Simulation summary

BeMnB3 (space group P2/m, #10); r2SCAN (remark: the magnetic order is undecided); largest atomic magnetic moment: 0.14 μ_B; magnetization: 0.01 T; magnitude of the spin polarisation P at the Fermi energy: 11 %; energy of the lowest non-ferromagnetic order relative to the ferromagnetic state: 1 meV per magnetic atom
ordered Ga0.2Al0.8 (space group P-3m1, #164); revTPSS; crystal density: 3.61 g cm⁻³; D(EF): 0.40 per eV per atom